Calculated properties

Within r²SCAN+rVV10, HfCl4 adsorbed on a full inhibitor layer of butylsilane (bound by SiH3(nBu) → SiC4H11* + ½ H2; 6.1 per nm²) on bare Cu(111) slab (simulation cell cross-section 1.48 nm²) is found to have a minimum Hf(molecule)–H(inhibitor) distance of 2.88 Å, an elevation of the precursor's Hf above the highest non-hydrogen atom of the undisturbed layer of 3.7 Å and a net Bader charge on the adsorbed molecule of 0.00 e.